DFT results

Q: What does r2SCAN give for O4 Pb1 Sn3 in P4/nmm?
A: The ρ is 6.89 g/cm3, the energy above the convex hull of competing phases is 78 meV atom⁻¹ and the cohesion energy is 4.32 eV/atom.

Q: What does r2SCAN+rVV10 give for Br2 Mg2 Na1 P1 in R-3m?
A: The computed E_gap is 2.94 eV.

Q: What does r2SCAN give for Li2InGa in P63/mmc?
A: The computed E_gap is 0.00 eV.

Task: estimate the PBE result for CsNaBi3F11 in P1.
Answer: computed smallest direct band-gap energy E_g,dir 4.56 eV

Task: estimate the vdW-DF-cx result for Hf1 I6 K2 in I4/m.
Answer: ρ 4.70 g/cm3 and energy above the convex hull of competing phases 9 meV atom⁻¹

Q: What does r2SCAN give for Al1 Nb1 Zr2 in P42/mmc?
A: The formation energy per atom is -0.19 eV/atom.

Task: estimate the r2SCAN result for Bi1 Pd4 Sb12 in P1.
Answer: ρ 8.01 g/cm3, energy above the convex hull of competing phases 83 meV atom⁻¹, cohesion energy 3.06 eV/atom and Fermi-level density of states 0.39 per eV per atom

Task: estimate the PBE result for I2 Pt1 Y2 in P-3m1.
Answer: total magnetic moment per atom 0.00 μB/atom

Task: estimate the PBE result for Au1 Te2 Tl1 in P4/mbm.
Answer: total magnetic moment per atom 0.00 μB/atom

Q: What does r2SCAN+U, with Eu²⁺ and U = 5 eV give for europium(II) orthosilicate in P21/m?
A: The energy position of the first unoccupied 4f state from r²SCAN+U is 12.8 eV and the r2SCAN+U energy of the highest occupied 4f state is 2.3 eV.

Task: estimate the r2SCAN result for C4 Sc3 Zn1 in Immm.
Answer: cell volume per atom 11.7 A^3/atom

Task: estimate the HSE06 result for Br3 Cd1 Cs2 I1 in P21/m.
Answer: computed E_gap 4.36 eV